{"compound": "cubic In2O3", "system": "Os_In defect, charge +1, spin 1, on the In site with 6 O at a mean 2.18 Å, about Ci symmetry, nucleus: In with 6 O at 2.13 to 2.24 Å, 3.36 Å from the atom with the most spin, mean of 2 alike", "method": "DD-PBE0 on HSE06 geometries", "indium-115 quadrupole coupling constant eQV_zz/h [MHz]": 138, "spin density integrated over the atom's Voronoi cell [electrons]": 0.000}
{"compound": "InGaZnO4", "space_group": "P2/m", "system": "Mn on Ga's site, Ga and Zn ordered in rows, charge -1, spin 5/2, about Cs symmetry, nucleus: In with 6 O at 2.15 to 2.22 Å, 3.63 Å from the atom with the most spin, mean of 2 alike", "method": "r2SCAN on HSE06 geometries", "indium-115 quadrupole coupling constant eQV_zz/h [MHz]": 155, "spin density integrated over the atom's Voronoi cell [electrons]": 0.003}